DFT results

formula; space group; case; method; remark; result; lab value
ScTe; Fm-3m; -; r²SCAN+rVV10; -; "density 5.70 g cm⁻³; energy relative to competing phases 76 meV atom⁻¹; cohesion energy 4.65 eV per atom; DOS at E_F 0.73 per eV per atom"; ScTe (hexagonal, P63/mmc): density = 5.65 g/cm³ (298 K)
Y4Al2N; I4/mmm; -; r²SCAN+rVV10; -; "shear modulus 28 GPa; Young's modulus of elasticity 74 GPa"; -
Zr4GaN2; Cmcm; -; r2SCAN; -; bulk modulus K 176 GPa; -
Ti4CN3; R-3m; -; r2SCAN; -; "density 5.29 g cm⁻³; energy relative to competing phases 11 meV atom⁻¹; cohesion energy 6.80 eV per atom; DOS at E_F 0.35 per eV per atom"; -
TmRu2Ge2; I4/mmm; -; r2SCAN; -; ΔH_f -0.69 eV per atom; -
Cu8Mn7PdO16; P-1; -; r²SCAN+U; -; "shear modulus 43 GPa; Young's modulus of elasticity 116 GPa"; -
monoclinic GeP; C2/m; -; r2SCAN; -; high-frequency dielectric constant ε_∞ (r2SCAN) 11.24; -
In2BiAs; I-42d; -; RPBE; relaxed again to a volume 10% larger than its try's; ΔE_H (RPBE) 0.37 eV; -
LiNi2O4; Imma; (103) surface plane; r2SCAN; may be polar; surface formation energy 1.39 J/m2; -
Ta2N; P4/nmm; -; r2SCAN; -; ΔH_f -0.83 eV per atom; Ta2N (phase not stated): formation enthalpy = -65 kcal/mol (298 K)
Mg3Zn2Te5; I-4m2; -; a search for surface states (r²SCAN+rVV10); may differ on a face or cut of like energy; "calculated energy depth to which empty surface states extend into the bandgap 0.00 eV; calculated band gap narrowing due to occupied surface states 0.00 eV; calculated part of the energy gap E_g taken up by surface states 0.00 eV"; -
Lu2Ni3Si; P63/mmc; -; r2SCAN; -; ΔH_f -0.67 eV per atom; -